Computed values

We ran DFT-r2SCAN on TlSbO4 in P21/c and found that its volume is 12.9 Å³ per atom.
We ran DFT-r2SCAN on Ni₆DySi₄(20-21) in P-6m2 (treated as non-magnetic) and found that its surface energy is 1.72 J/m².